Calculated properties

At the r2SCAN meta-GGA level, PdPt4 (R-3m) shows a cell volume per atom of 15.2 Å^3/atom.